* W₂CoRh in P4/mmm: r2SCAN meta-GGA N_5d(EF) of W in states/(eV·W atom) 0.47, N_3d(EF) of Co in states/(eV·Co atom) 0.31, N_4d(EF) of Rh in states/(eV·Rh atom) 0.38
* LiLaEuS3 in C2/m: r2SCAN meta-GGA N_5d(EF) of La in states/(eV·La atom) 0.017, N_4f(EF) of La in states/(eV·La atom) 0.003, N_5d(EF) of Eu in states/(eV·Eu atom) 0.013, N_4f(EF) of Eu in states/(eV·Eu atom) 1.56, N_3p(EF) of S in states/(eV·S atom) 0.006
* AgAuSb in F-43m: r2SCAN meta-GGA N_4d(EF) of Ag in states/(eV·Ag atom) 0.075, N_5d(EF) of Au in states/(eV·Au atom) 0.11, N_5s(EF) of Sb in states/(eV·Sb atom) 0.017, N_5p(EF) of Sb in states/(eV·Sb atom) 0.64
* PrNiGe in Pnma: r2SCAN meta-GGA N_5d(EF) of Pr in states/(eV·Pr atom) 0.74, N_3d(EF) of Ni in states/(eV·Ni atom) 1.03, N_4s(EF) of Ge in states/(eV·Ge atom) 0.028, N_4p(EF) of Ge in states/(eV·Ge atom) 0.74
* MnNi₄Ga in C2/m: r2SCAN meta-GGA N_3d(EF) of Mn in states/(eV·Mn atom) 0.44, N_3d(EF) of Ni in states/(eV·Ni atom) 0.74, N_4s(EF) of Ga in states/(eV·Ga atom) 0.053, N_4p(EF) of Ga in states/(eV·Ga atom) 0.22
* Sr₂LaYS₄ in P2/m: r2SCAN+rVV10 N_4d(EF) of Sr in states/(eV·Sr atom) 0.34, N_5d(EF) of La in states/(eV·La atom) 0.93, N_4f(EF) of La in states/(eV·La atom) 0.15, N_4d(EF) of Y in states/(eV·Y atom) 0.90, N_3p(EF) of S in states/(eV·S atom) 0.060
* CuInGa₃ in P2₁/m: r2SCAN meta-GGA N_3d(EF) of Cu in states/(eV·Cu atom) 0.095, N_5s(EF) of In in states/(eV·In atom) 0.14, N_5p(EF) of In in states/(eV·In atom) 0.25, N_4s(EF) of Ga in states/(eV·Ga atom) 0.11, N_4p(EF) of Ga in states/(eV·Ga atom) 0.22
* Sc3Hf2Zn3 in Immm: r2SCAN meta-GGA N_3d(EF) of Sc in states/(eV·Sc atom) 0.85, N_5d(EF) of Hf in states/(eV·Hf atom) 0.60, N_3d(EF) of Zn in states/(eV·Zn atom) 0.013
* Y2ZrCo2 in P4/mbm: r2SCAN meta-GGA N_4d(EF) of Y in states/(eV·Y atom) 0.69, N_4d(EF) of Zr in states/(eV·Zr atom) 1.15, N_3d(EF) of Co in states/(eV·Co atom) 0.67
* Ca2GaBiAs in P21/m: r2SCAN+rVV10 N_3d(EF) of Ca in states/(eV·Ca atom) 0.28, N_4s(EF) of Ga in states/(eV·Ga atom) 0.11, N_4p(EF) of Ga in states/(eV·Ga atom) 0.50, N_6s(EF) of Bi in states/(eV·Bi atom) 0.029, N_6p(EF) of Bi in states/(eV·Bi atom) 0.45, N_4s(EF) of As in states/(eV·As atom) 0.006
* Zr₂IrPt in Amm2: r2SCAN meta-GGA N_4d(EF) of Zr in states/(eV·Zr atom) 0.92, N_5d(EF) of Ir in states/(eV·Ir atom) 0.33, N_5d(EF) of Pt in states/(eV·Pt atom) 0.16
* Sc₆Pt₁₃In₄ in Im3̄m: r2SCAN meta-GGA N_3d(EF) of Sc in states/(eV·Sc atom) 0.73, N_5d(EF) of Pt in states/(eV·Pt atom) 0.25, N_5s(EF) of In in states/(eV·In atom) 0.066, N_5p(EF) of In in states/(eV·In atom) 0.50